Calculated properties

## the first transition state in the aqueous cleavage of the Sn-O bond of Sn(OH)3-OSn(OH)3 (a cluster model of SnO2) by H3PO4, 6 further explicit waters, etchant at 1 mol/L, a path on which the metal first binds the new group; at this point: Sn-O forms
B3LYP-D4/C-PCM results
internuclear distance of the scissile Sn–O bond to the leaving group: 2.069 angstrom
imaginary frequency (absolute value): 73 cm^-1
Sn···O distance for the bond being formed: 3.285 angstrom
entering group–reaction centre–leaving group angle: 68 degrees

## intermediate that forms as H₃PO₄ cleaves the Sn–O bond of an aqueous Sn(OH)₃-OSn(OH)₃ cluster representing SnO₂, 3 further explicit waters, etchant at 1 mol/L, a path on which the metal first binds the new group; at this point: with the bond whole and a new group other than water on the metal
B3LYP-D4/C-PCM results
internuclear distance of the scissile Sn–O bond to the leaving group: 2.135 angstrom